Computed values

Formula  Space group  Theory  Volume [A^3/atom]
Ga2AuTa  P4/mmm  AM05  15.8